Simulation summary

1. wurtzite AlN (P63mc), Ca on Al's site next to Si on Al's site, charge +1, C1 symmetry, local vibrational mode: the only one, mainly a stretch of N-Si: PBEsol at r²SCAN's lattice (remark: may lie within the host's longitudinal optical band) harmonic wavenumber 899 cm-1